Calculated properties

At the r2SCAN+U+V level, ClCrSe (Pmma, no. 51) (element: Cr) shows a mean U by linear response in r2SCAN of 5.71 eV and a mean V to the ligands by linear response in r2SCAN of 0.37 eV.
According to r2SCAN+U+V, Mn3As2 (P-3m1) (element: Mn) has a mean U by linear response in r2SCAN of 4.88 eV and a mean V to the ligands by linear response in r2SCAN of 0.23 eV.
According to r2SCAN+U+V, CrInO3 (R3c, no. 161) (element: Cr) has a mean U by linear response in r2SCAN of 5.81 eV and a mean V to the ligands by linear response in r2SCAN of 0.86 eV.